La₃GaO₆ (lanthanum gallium oxide) [Cmc2₁, orthorhombic] by r²SCAN -> cell volume per atom 15.8 A^3/atom
Np2Rh3As [R-3m] by r²SCAN -> cell volume per atom 17.9 A^3/atom